When cadmium tin oxide (CdSnO2) (No. 99) is calculated with DFT-LDA, the calculated smallest direct gap is 0.935 eV. We ran optB88-vdW on HfSSe (P3m1) (+3% uniaxial strain along [0001]) (remark: without LO-TO splitting) and found that its highest-frequency Γ mode without LO–TO splitting is 295 cm^-1. We ran PET-OMat-S (machine-learned potential) on Hg3Bi (Fm-3m) and found that its cell volume per atom is 27.6 Å^3/atom. When the Ti-Ta-Ag-Cu compound TiTaAgCu2 (No. 107) is calculated with r²SCAN, the crystal density is 10.29 g cm⁻³, the mean nearest-neighbour distance is 2.692 Å, the lattice constant a is 2.796 Å, the lattice parameter c is 19.14 Å and the mean distance d_avg of the 12 nearest atoms from the Ta site is 2.835 Å. We ran r²SCAN on CdBeSSe (Pmm2) (remark: without LO-TO splitting) and found that its highest-frequency Γ mode without LO–TO splitting is 510 cm^-1. We ran r²SCAN on Ag3VO4 (C2/c) (+1.5% biaxial strain in the (001) plane) (remark: doubtful) and found that its average electron effective mass is 1.71 m₀. When yttrium scandium indium nitride (YSc2InN4) (No. 25) is calculated with rSCAN, the hole effective mass (harmonic mean over directions) is 0.513 m₀. We ran GGA-PBEsol on Ga3ScAl2N6 (P31m) (-0.5% biaxial strain in the (0001) plane) and found that its hole effective mass (harmonic mean over directions) is 1.761 m₀, its E_strain is 0.787 meV per atom and its half-trace of the in-plane stress tensor (compression negative) is -1.870 GPa.